According to r²SCAN, Ti₆Ga₄N [C222₁] has a density of 5.99 g cm⁻³, a formation energy with respect to competing phases of 110 meV/atom, an energy of cohesion of 4.73 eV/atom and a N(E_F) of 0.63 per eV per atom.
At the r2SCAN+rVV10 level, HoPtSb [F-43m] shows a density of 11.54 g cm⁻³ and a formation energy with respect to competing phases of -183 meV/atom.
At the PBEsol level, Ta2Ni3Si [P63/mmc] shows a density of 12.41 g cm⁻³, a formation energy with respect to competing phases of 35 meV/atom and a N(E_F) of 1.30 per eV per atom.
At the r²SCAN level, YFe₄Al [F-43m] shows a density of 6.26 g cm⁻³, a formation energy with respect to competing phases of 137 meV/atom, an energy of cohesion of 4.42 eV/atom and a N(E_F) of 1.06 per eV per atom.
According to r²SCAN, Nb₃Mo₃Al₂ [Pmm2] has a density of 7.94 g cm⁻³, a formation energy with respect to competing phases of 39 meV/atom, an energy of cohesion of 5.67 eV/atom and a N(E_F) of 0.93 per eV per atom.
According to r2SCAN+rVV10, rock-salt ScBi [Fm-3m] has a density of 7.87 g cm⁻³, a formation energy with respect to competing phases of 6 meV/atom, an energy of cohesion of 4.22 eV/atom and a N(E_F) of 0.15 per eV per atom.
According to r2SCAN+rVV10, Tb₇Cu₃Te₁₂ [P1] has a density of 6.97 g cm⁻³ and a formation energy with respect to competing phases of 14 meV/atom.
At the r²SCAN level, GdPd₂O₄ [I4₁/a] shows a density of 8.53 g cm⁻³, a formation energy with respect to competing phases of -20 meV/atom, an energy of cohesion of 5.12 eV/atom and a N(E_F) of 0.46 per eV per atom.